{"formula": "TiTaReOs", "sg": "F-43m", "xc": "HSE06", "volume [A^3/atom]": 15.4}
{"formula": "La2Si2N4S", "sg": "P21", "xc": "PBEsol", "mass density [g cm⁻³]": 5.16, "decomposition energy (negative if stable) [meV/atom]": 85}
{"formula": "Cr3VB8", "sg": "Cm", "xc": "r²SCAN", "volume [A^3/atom]": 7.9}
{"formula": "CrTaGe", "sg": "P-62m", "xc": "r²SCAN", "imaginary part of the interband dielectric function averaged over 800–2500 nm": 30.9, "⟨σ_abs⟩/V over the 700–1350 nm band for a small sphere in H₂O [μm² per μm³]": 3.9, "⟨σ_abs⟩/V over the 400–700 nm band for a small sphere in H₂O [μm² per μm³]": 11.2}